{"formula": "C", "sg": "Fd-3m", "case": "interstitial Ru", "xc": "HSE06", "distance from the Ru atom to its nearest neighbour, C (charge +2) [Å]": 1.77, "distance from the Ru atom to its nearest neighbour, C (charge +1) [Å]": 1.75, "distance from the Ru atom to its nearest neighbour, C (charge 0) [Å]": 1.79, "distance from the Ru atom to its nearest neighbour, C (charge -1) [Å]": 1.78}